formula; space group; method; magnetic moment [Bohr magnetons per atom]; experiment
sodium dihydrogen orthophosphate; Fdd2, #43; r2SCAN; 0.00; -
Pd2MnSn; Fm-3m, #225; PBE; 1.05; saturation moment per atom 1.06 μB (L2_1)
(H3O)Cl5; Cm, #8; PBE+D3; 0.00; -
Ti3Te; I-4, #82; r2SCAN; 0.04; -
ScAlSe3; C2/m, #12; r2SCAN; 0.00; -
BaSn; Pm-3m, #221; PBE; 0.00; -
dimolybdenum nitride; I41/amd, #141; r2SCAN; 0.00; -
CrFeCo2; P4/mmm, #123; r2SCAN; 0.46; -